Calculations on an O atom (bonded to S, and to Zr of the surface) of intact adsorbed MeSO3H on hydroxylated m-ZrO2(-111) at a bridging OH coverage of 4.5 nm⁻² (coverage 0.75 per nm²) with HSE06 ΔSCF on r2SCAN+rVV10 geometries (remark: its lab check passed, but had no case like this; at best metastable, as a reacted form is lower; a bond of the surface opens) yield an E_B(O 1s) (adsorbate-free surface E_vac = 0, calibrated to one experimental line) of 537.16 eV and an E_B(O 1s) − E_B(substrate O 1s) of 2.52 eV. Calculations on a surface O atom (bonded to Si, and to Si of the adsorbate; level with the adsorbate-free surface's top heavy atom) beside the adsorbed product of the step O-SiH2(NHtBu)* + O3 → O-SiH(NHtBu)(OOOH)* (earlier: SiH2(NHtBu)2 binds at O-H and loses NHtBu as tBuNH2) on α-cristobalite SiO2(101) surface with 4.9 single silanol groups per nm² (coverage 0.61 per nm²) with r2SCAN ΔSCF on r2SCAN+rVV10 geometries (remark: its lab check passed, but had no case like this; the product may have lower forms) yield an E_B(O 1s) (adsorbate-free surface E_vac = 0, calibrated to one experimental line) of 538.04 eV, an E_B(O 1s) − E_B(substrate O 1s) of 0.07 eV, an O 1s initial-state shift vs. the substrate line of 0.04 eV and a final-state (screening) contribution to the O 1s binding energy shift from the substrate line of 0.03 eV. With r2SCAN ΔSCF on r2SCAN+rVV10 geometries, we obtain for a surface O atom (bonded to H and Ga, and to Ga of the adsorbate; donating an H bond to O; 0.5 Å below the adsorbate-free surface's top heavy atom; one of 2 alike) beside the adsorbed product of the step O-H* + O-GaMe2* → (O)2GaMe* + CH4 (earlier: GaMe3 binds at O-H and loses Me as CH4) on hydroxylated β-Ga2O3(010) surface with 5.8 terminal and 5.8 bridging OH groups per nm² (coverage 0.73 per nm²) (remark: its lab check passed, but had no case like this; the product may have lower forms) an E_B(O 1s) (adsorbate-free surface E_vac = 0, calibrated to one experimental line) of 536.41 eV, an E_B(O 1s) − E_B(substrate O 1s) of 0.67 eV, an O 1s initial-state shift vs. the substrate line of -0.13 eV and a final-state (screening) contribution to the O 1s binding energy shift from the substrate line of 0.80 eV. Calculations on an O atom (bonded to C and Ti, and to Hf of the surface; one of 2 alike) of intact adsorbed Ti(OiPr)4 on hydroxylated monoclinic HfO2(-111), with 2.3 terminal OH and 2.3 bridging OH per nm² (coverage 0.57 per nm²) with r2SCAN ΔSCF on r2SCAN+rVV10 geometries (remark: its lab check passed, but had no case like this) yield an E_B(O 1s) (adsorbate-free surface E_vac = 0, calibrated to one experimental line) of 536.11 eV, an E_B(O 1s) − E_B(substrate O 1s) of 0.90 eV, an O 1s initial-state shift vs. the substrate line of 0.48 eV and a final-state (screening) contribution to the O 1s binding energy shift from the substrate line of 0.42 eV. With r2SCAN ΔSCF on r2SCAN+rVV10 geometries, we obtain for an O atom (bonded to C, and to Zn of the surface; accepting an H bond from O) of intact adsorbed CO on (0001)-oriented wurtzite-phase ZnO, surface-hydroxylated to 5.6 bridging OH groups/nm² (coverage 0.92 per nm²) (remark: the slab has an unscreened polarization field; the slab's own field lowers the top's lines by roughly 0.2 eV against the substrate's; a bond of the surface opens) an E_B(O 1s) (adsorbate-free surface E_vac = 0, calibrated to one experimental line) of 534.31 eV, an E_B(O 1s) − E_B(substrate O 1s) of 1.03 eV and an O 1s initial-state shift vs. the substrate line of 0.31 eV. With HSE06 ΔSCF on r2SCAN+rVV10 geometries, we obtain for a surface O atom (bonded to 4 La; 0.8 Å below the adsorbate-free surface's top heavy atom; one of 2 alike) beside reacted NF3 (split into NO (with O from the slab, on La and O) and 3 × F (on La)) on clean hexagonal La2O3(0001) (coverage 0.83 per nm²) (remark: its lab check passed, but had no case like this; other products may be lower; a little less sure, as it converged slowly) an E_B(O 1s) (adsorbate-free surface E_vac = 0, calibrated to one experimental line) of 533.10 eV. Calculations on a surface O atom (bonded to 3 Al, and to Zr of the adsorbate; 2.4 Å below the adsorbate-free surface's top heavy atom) beside the adsorbed product of the step O-H* + Zr(NMe2)4 → O-Zr(NMe2)3* + HNMe2 on α-Al2O3(0001) with mixed termination after chlorination, 5.1 terminal Cl and 5.1 bridging OH per square nanometre (coverage 0.73 per nm²) with PBEsol ΔSCF on r2SCAN+rVV10 geometries (remark: its lab check passed, but had no case like this; the product may have lower forms) yield an E_B(O 1s) (adsorbate-free surface E_vac = 0, calibrated to one experimental line) of 538.08 eV and an E_B(O 1s) − E_B(substrate O 1s) of 0.04 eV. With PBEsol ΔSCF on r2SCAN+rVV10 geometries, we obtain for a surface O atom (bonded to Ti, and to Ti of the adsorbate; accepting an H bond from O; 0.1 Å above the adsorbate-free surface's top heavy atom) beside the adsorbed product of the step O-H* + Ti(NEt2)4 → O-Ti(NEt2)3* + HNEt2 on hydroxylated anatase TiO2(001), with 4.7 terminal OH per nm² (coverage 0.78 per nm²) (remark: its lab check passed, but had no case like this; the real surface's full reconstruction is left out; the product may have lower forms) an E_B(O 1s) (adsorbate-free surface E_vac = 0, calibrated to one experimental line) of 535.61 eV and an E_B(O 1s) − E_B(substrate O 1s) of -0.08 eV.